First-principles data

Within B3LYP-D4/C-PCM with 12 explicit outer waters, [Ba(C₂O₄)(H₂O)₈]⁰(aq) (tricapped trigonal prismatic, singlet, ligand bound by 1 carboxyl O; ligand, in any protonation state: oxalate) is found to have an average bond distance between Ba and the carboxyl O of the ligand of 2.859 angstrom, an average Ba–OH₂ bond length of 2.911 angstrom, a number of hydrogen bonds donated to outer-sphere water molecules of 13 and a total number of HBs accepted from the outer solvating waters of 10.
[Ba(C₃H₂O₄)(H₂O)₆]⁰(aq) (dodecahedral, singlet, ligand bound by 2 carboxyl O; ligand, in any protonation state: malonate) was studied in B3LYP-D4/C-PCM with 12 explicit outer waters, where its average bond distance between Ba and the carboxyl O of the ligand equals 2.793 angstrom, its average Ba–OH₂ bond length equals 2.865 angstrom, its number of hydrogen bonds donated to outer-sphere water molecules equals 10 and its total number of HBs accepted from the outer solvating waters equals 11.